Calculated properties

Compound & System & Theory & Remark & Electronic energy of the quintet relative to the singlet [eV] \\
\hline
gaseous CoH2F & name: fluorodihydridocobalt & PBE0-D3(BJ)//ωB97X-D3(BJ) & a ground state's spin is unsure; a species has a lower, rearranged form & -0.18 \\